Task: estimate the r2SCAN+rVV10 result for a free-standing (100) slab of antipolar orthorhombic (Pbca) ZrO2 with 6 cation layers (orientation given for a 10.1 × 5.3 × 5.1 Å bulk cell, each surface carrying 1 adsorbed NH3 per 27 Å²) (remark: not checked against measurements).
Answer: longitudinal surface stress along the 5.08 Å edge of the surface cell (negative if compressive) -2.27 N/m, surface stress perpendicular to the 5.08 Å cell edge (tensile positive) 0.32 N/m and unsigned shear surface stress along the cell's 5.08 Å side 0.52 N/m